Within HSE06, orthorhombic ZnAlON (space group Pmc2_1) is found to have a calculated smallest direct band-gap energy Eg,dir of 3.88 eV and a calculated E_gap with SO coupling of 3.44 eV.

Within r²SCAN shifted to the HSE06 gap, orthorhombic NaAc4AuO8 (space group Cmmm) is found to have a long-wavelength limit of the optical refractive index n∞ of 2.02, a high-frequency dielectric constant of 4.07, an index of refraction at 589 nm of 2.06, a birefringence in the long-wavelength limit of 0.114, a Δn(589 nm) of 0.130 and an Abbe's number of 34.

Within r²SCAN+rVV10, monoclinic C4H5N3 (space group C2/c) is found to have a C 2p orbital occupancy per atom of 2.5, a band center ε_2p − E_VBM of occupied C states of -5.67 eV, a H 1s orbital occupancy per atom of 0.6, a band center ε_1s − E_VBM of occupied H states of -6.80 eV, a N 2p orbital occupancy per atom of 3.7 and a band center ε_2p − E_VBM of occupied N states of -4.67 eV.

Within r²SCAN+rVV10, monoclinic Ba6Pt2PI3 (space group C2/m) is found to have a density of states at the Fermi level of 0.66 per eV per atom.

orthorhombic Hf2Ir5Ga (space group Pbam) was studied in r2SCAN, where its λ_dip (reflectance) equals 650 nm and its R at the reflectance dip equals 48 %.

Within r2SCAN, rhombohedral Hf2InN (space group R-3m) is found to have an unscreened intraband plasma energy of 4.30 eV, a lowest principal unscreened plasma frequency of 4.11 eV, an energy of the lowest plasmon mode of 15.10 eV, an αs (opaque sample) of 44 %, a light transmittance τv of a 10 nm layer of 20 % and a hyperbolic bandwidth of 0.00 eV.

orthorhombic NbNiB2 (space group Pnma) was studied in r2SCAN, where its Nb 4d orbital occupancy per atom equals 4.1, its centroid of the occupied Nb 4d PDOS (EF = 0) equals -3.31 eV, its Ni 3d orbital occupancy per atom equals 8.7, its centroid of the occupied Ni 3d PDOS (EF = 0) equals -2.76 eV, its B 2p orbital occupancy per atom equals 2.6 and its centroid of the occupied B 2p PDOS (EF = 0) equals -4.89 eV.

Within r²SCAN+rVV10, monoclinic Bi2AuSe2 (space group P2_1/m) (remark: metallic, and in good metals electrons carry most of the heat) is found to have a bulk modulus divided by modulus of rigidity of 2.83, a speed of longitudinal sound waves of 2.50 km s⁻¹, a shear sound velocity of 1.23 km s⁻¹, an average speed of sound of 1.38 km s⁻¹, a T_Debye of 135 K and a κph,min of 0.30 W m-1 K-1.

orthorhombic K2GeO3 (space group Cmc2_1) was studied in r2SCAN, where its Bader volume averaged over K sites equals 20.9 Å3, its Bader volume averaged over Ge sites equals 8.7 Å3 and its Bader volume averaged over O sites equals 19.0 Å3.

Hf2MnCu (space group P4/mmm) was studied in r²SCAN + spin-orbit coupling, where its MCA constant equals 10.5 MJ/m³, its magnetic anisotropy energy (MAE) equals 4.5 meV per magnetic atom, its anisotropy field equals 79 T, its hardness parameter κ equals 10.86, its upper bound on (BH)_max equals 22 kJ/m³ and its spin magnetization equals 0.33 T.

Pd8CuZn2 (space group C2/m) was studied in r2SCAN, where its avg. Bader charge (Pd) equals -0.17 e, its avg. Bader charge (Cu) equals 0.28 e and its avg. Bader charge (Zn) equals 0.55 e.

Within r2SCAN, orthorhombic ordered Hf0.5Zr1.5Ge (space group Fmm2) is found to have a calculated bandgap energy of 0.00 eV.

Zn3ScGaO6 (space group R3m) was studied in r2SCAN, where its bulk modulus divided by modulus of rigidity equals 2.96, its speed of longitudinal sound waves equals 6.81 km s⁻¹, its shear sound velocity equals 3.29 km s⁻¹, its average speed of sound equals 3.70 km s⁻¹, its T_Debye equals 488 K and its κph,min equals 1.5 W m-1 K-1.

Within r²SCAN+U+rVV10, CsBaCo2Br8 (space group P-1) is found to have a Bader volume averaged over Cs sites of 39.6 Å3, a Bader volume averaged over Ba sites of 28.9 Å3, a Bader volume averaged over Co sites of 13.8 Å3 and a Bader volume averaged over Br sites of 40.6 Å3.

Within HSE06, trigonal KHoCr2O8 (space group P-3m1) (remark: 4f levels left out) is found to have a calculated bandgap energy of 3.99 eV.

orthorhombic CsCeScS5 (space group Cmcm) was studied in r²SCAN+rVV10, where its nearest-neighbour spacing d(S–S) equals 2.08 Å, its first-neighbor distance r(Sc–S) equals 2.56 Å, its first-neighbor distance r(Ce–S) equals 2.77 Å and its first-neighbor distance r(Cs–S) equals 3.50 Å.